{"formula": "Ti3BBi", "sg": "Cmcm", "xc": "DFT (r2SCAN)", "unscreened Drude plasma frequency ħω_p [eV]": 3.32, "lowest principal unscreened plasma frequency [eV]": 2.86, "lowest plasmon excitation energy [eV]": 17.83, "solar absorptance αs (opaque) [%]": 48, "fraction of daylight transmitted by a 10-nm-thick film [%]": 24, "width of the photon-energy range with hyperbolic dispersion [eV]": 0.00}
{"formula": "Pa3Pd2Si4", "sg": "C2/m", "xc": "DFT (r2SCAN)", "unscreened Drude plasma frequency ħω_p [eV]": 1.95, "lowest principal unscreened plasma frequency [eV]": 1.51, "lowest plasmon excitation energy [eV]": 16.02, "solar absorptance αs (opaque) [%]": 46, "fraction of daylight transmitted by a 10-nm-thick film [%]": 23, "width of the photon-energy range with hyperbolic dispersion [eV]": 0.00}
{"formula": "Ni₄Y₂Zn₅", "sg": "Fmmm", "xc": "DFT (r2SCAN)", "unscreened Drude plasma frequency ħω_p [eV]": 3.42, "lowest principal unscreened plasma frequency [eV]": 2.71, "lowest plasmon excitation energy [eV]": 12.64, "negative of the ratio of the real to the imaginary part of the permittivity at 633 nm": 0.23, "solar absorptance αs (opaque) [%]": 39, "fraction of daylight transmitted by a 10-nm-thick film [%]": 30}
{"formula": "Al₃NiRh₂", "sg": "P4/mmm", "xc": "DFT (r2SCAN)", "unscreened Drude plasma frequency ħω_p [eV]": 4.98, "lowest principal unscreened plasma frequency [eV]": 4.47, "lowest plasmon excitation energy [eV]": 20.13, "negative of the ratio of the real to the imaginary part of the permittivity at 633 nm": 0.18, "solar absorptance αs (opaque) [%]": 43, "fraction of daylight transmitted by a 10-nm-thick film [%]": 36}
{"formula": "LaPd₆Sn₄", "sg": "P6̄m2", "xc": "DFT (r2SCAN)", "unscreened Drude plasma frequency ħω_p [eV]": 3.53, "lowest principal unscreened plasma frequency [eV]": 3.27, "lowest plasmon excitation energy [eV]": 12.92, "negative of the ratio of the real to the imaginary part of the permittivity at 633 nm": 0.04, "solar absorptance αs (opaque) [%]": 42, "fraction of daylight transmitted by a 10-nm-thick film [%]": 29}
{"formula": "Ga₂Pt₂Y", "sg": "P4/nmm", "xc": "DFT (r2SCAN)", "unscreened Drude plasma frequency ħω_p [eV]": 4.30, "lowest principal unscreened plasma frequency [eV]": 2.71, "lowest plasmon excitation energy [eV]": 14.19, "negative of the ratio of the real to the imaginary part of the permittivity at 633 nm": 0.46, "solar absorptance αs (opaque) [%]": 38, "fraction of daylight transmitted by a 10-nm-thick film [%]": 36}
{"formula": "Fe5Co", "sg": "P4/mmm", "xc": "DFT (r2SCAN)", "unscreened Drude plasma frequency ħω_p [eV]": 6.37, "lowest principal unscreened plasma frequency [eV]": 6.08, "lowest plasmon excitation energy [eV]": 7.01, "negative of the ratio of the real to the imaginary part of the permittivity at 633 nm": 0.06, "solar absorptance αs (opaque) [%]": 39, "fraction of daylight transmitted by a 10-nm-thick film [%]": 24}
{"formula": "SrCaSn6", "sg": "P4/mmm", "xc": "DFT (r2SCAN)", "unscreened Drude plasma frequency ħω_p [eV]": 4.85, "lowest plasmon excitation energy [eV]": 13.03, "negative of the ratio of the real to the imaginary part of the permittivity at 633 nm": 1.6, "solar absorptance αs (opaque) [%]": 17, "fraction of daylight transmitted by a 10-nm-thick film [%]": 19, "width of the photon-energy range with hyperbolic dispersion [eV]": 0.00}
{"formula": "LaY2Ni2", "sg": "C2/c", "xc": "DFT (r2SCAN)", "unscreened Drude plasma frequency ħω_p [eV]": 2.39, "lowest principal unscreened plasma frequency [eV]": 2.06, "lowest plasmon excitation energy [eV]": 11.79, "negative of the ratio of the real to the imaginary part of the permittivity at 633 nm": 0.04, "solar absorptance αs (opaque) [%]": 42, "fraction of daylight transmitted by a 10-nm-thick film [%]": 23}
{"formula": "Cu₂Ga₄Pd₃", "sg": "C2/m", "xc": "DFT (r2SCAN)", "unscreened Drude plasma frequency ħω_p [eV]": 5.77, "lowest principal unscreened plasma frequency [eV]": 5.05, "lowest plasmon excitation energy [eV]": 14.75, "negative of the ratio of the real to the imaginary part of the permittivity at 633 nm": 0.83, "solar absorptance αs (opaque) [%]": 31, "fraction of daylight transmitted by a 10-nm-thick film [%]": 33}
{"formula": "B₂Cr₂Si", "sg": "Cmmm", "xc": "DFT (r2SCAN)", "unscreened Drude plasma frequency ħω_p [eV]": 3.13, "lowest principal unscreened plasma frequency [eV]": 2.39, "solar absorptance αs (opaque) [%]": 47, "fraction of daylight transmitted by a 10-nm-thick film [%]": 15, "width of the photon-energy range with hyperbolic dispersion [eV]": 0.00, "average interband ε₂ between 800 and 2500 nm": 20}
{"formula": "Au₄Ca₂CuSi₃", "sg": "P4̄m2", "xc": "DFT (r2SCAN)", "unscreened Drude plasma frequency ħω_p [eV]": 4.98, "lowest principal unscreened plasma frequency [eV]": 4.03, "lowest plasmon excitation energy [eV]": 13.22, "negative of the ratio of the real to the imaginary part of the permittivity at 633 nm": 0.40, "solar absorptance αs (opaque) [%]": 39, "fraction of daylight transmitted by a 10-nm-thick film [%]": 35}
{"formula": "La₂PPd₄Si₃", "sg": "P4mm", "xc": "DFT (r2SCAN)", "unscreened Drude plasma frequency ħω_p [eV]": 4.60, "lowest principal unscreened plasma frequency [eV]": 4.15, "lowest plasmon excitation energy [eV]": 14.67, "solar absorptance αs (opaque) [%]": 46, "fraction of daylight transmitted by a 10-nm-thick film [%]": 38, "width of the photon-energy range with hyperbolic dispersion [eV]": 0.00}
{"formula": "MoNb₂Ta₄", "sg": "P1̄", "xc": "DFT (r2SCAN)", "unscreened Drude plasma frequency ħω_p [eV]": 6.55, "lowest principal unscreened plasma frequency [eV]": 6.34, "lowest plasmon excitation energy [eV]": 22.15, "negative of the ratio of the real to the imaginary part of the permittivity at 633 nm": 0.13, "solar absorptance αs (opaque) [%]": 32, "fraction of daylight transmitted by a 10-nm-thick film [%]": 25}
{"formula": "Pt₂ScY", "sg": "Amm2", "xc": "DFT (r2SCAN)", "unscreened Drude plasma frequency ħω_p [eV]": 4.56, "lowest principal unscreened plasma frequency [eV]": 3.49, "lowest plasmon excitation energy [eV]": 11.81, "solar absorptance αs (opaque) [%]": 45, "fraction of daylight transmitted by a 10-nm-thick film [%]": 25, "width of the photon-energy range with hyperbolic dispersion [eV]": 0.00}
{"formula": "MnIrO4", "sg": "Cmmm", "xc": "r2SCAN+U", "unscreened Drude plasma frequency ħω_p [eV]": 1.95, "lowest principal unscreened plasma frequency [eV]": 1.15, "lowest plasmon excitation energy [eV]": 7.86, "solar absorptance αs (opaque) [%]": 65, "fraction of daylight transmitted by a 10-nm-thick film [%]": 39, "width of the photon-energy range with hyperbolic dispersion [eV]": 0.00}
{"formula": "TbPtSi", "sg": "Pnma", "xc": "DFT (r2SCAN)", "unscreened Drude plasma frequency ħω_p [eV]": 4.08, "lowest principal unscreened plasma frequency [eV]": 3.44, "lowest plasmon excitation energy [eV]": 16.54, "solar absorptance αs (opaque) [%]": 49, "fraction of daylight transmitted by a 10-nm-thick film [%]": 35, "width of the photon-energy range with hyperbolic dispersion [eV]": 0.00}
{"formula": "Pd5AgS", "sg": "P4/mmm", "xc": "DFT (r2SCAN)", "unscreened Drude plasma frequency ħω_p [eV]": 4.23, "lowest principal unscreened plasma frequency [eV]": 3.93, "negative of the ratio of the real to the imaginary part of the permittivity at 633 nm": 0.28, "solar absorptance αs (opaque) [%]": 38, "fraction of daylight transmitted by a 10-nm-thick film [%]": 26, "width of the photon-energy range with hyperbolic dispersion [eV]": 0.00}
{"formula": "CuNi₂Zn", "sg": "P4/mmm", "xc": "DFT (r2SCAN)", "unscreened Drude plasma frequency ħω_p [eV]": 5.70, "lowest principal unscreened plasma frequency [eV]": 5.50, "lowest plasmon excitation energy [eV]": 10.92, "negative of the ratio of the real to the imaginary part of the permittivity at 633 nm": 0.34, "solar absorptance αs (opaque) [%]": 36, "fraction of daylight transmitted by a 10-nm-thick film [%]": 26}
{"formula": "Ag₃AlSr₂Zn₄", "sg": "P4̄m2", "xc": "DFT (r2SCAN)", "unscreened Drude plasma frequency ħω_p [eV]": 5.03, "lowest principal unscreened plasma frequency [eV]": 4.02, "lowest plasmon excitation energy [eV]": 10.07, "negative of the ratio of the real to the imaginary part of the permittivity at 633 nm": 1.2, "solar absorptance αs (opaque) [%]": 25, "fraction of daylight transmitted by a 10-nm-thick film [%]": 34}
{"formula": "CCr₂PrSi₂", "sg": "P4/mmm", "xc": "DFT (r2SCAN)", "unscreened Drude plasma frequency ħω_p [eV]": 2.33, "lowest principal unscreened plasma frequency [eV]": 2.14, "lowest plasmon excitation energy [eV]": 16.96, "solar absorptance αs (opaque) [%]": 48, "fraction of daylight transmitted by a 10-nm-thick film [%]": 24, "width of the photon-energy range with hyperbolic dispersion [eV]": 0.00}
{"formula": "LaMg₂Zn₃", "sg": "P6/mmm", "xc": "DFT (r2SCAN)", "unscreened Drude plasma frequency ħω_p [eV]": 4.31, "lowest principal unscreened plasma frequency [eV]": 4.07, "lowest plasmon excitation energy [eV]": 11.34, "negative of the ratio of the real to the imaginary part of the permittivity at 633 nm": 0.44, "solar absorptance αs (opaque) [%]": 35, "fraction of daylight transmitted by a 10-nm-thick film [%]": 19}
{"formula": "Pd₂SnTe", "sg": "P6̄m2", "xc": "DFT (r2SCAN)", "unscreened Drude plasma frequency ħω_p [eV]": 4.90, "lowest principal unscreened plasma frequency [eV]": 4.45, "lowest plasmon excitation energy [eV]": 15.54, "negative of the ratio of the real to the imaginary part of the permittivity at 633 nm": 0.39, "solar absorptance αs (opaque) [%]": 39, "fraction of daylight transmitted by a 10-nm-thick film [%]": 26}
{"formula": "CuGeNbSi", "sg": "P4/nmm", "xc": "DFT (r2SCAN)", "unscreened Drude plasma frequency ħω_p [eV]": 2.21, "lowest principal unscreened plasma frequency [eV]": 2.04, "lowest plasmon excitation energy [eV]": 19.23, "solar absorptance αs (opaque) [%]": 48, "fraction of daylight transmitted by a 10-nm-thick film [%]": 16, "width of the photon-energy range with hyperbolic dispersion [eV]": 0.00}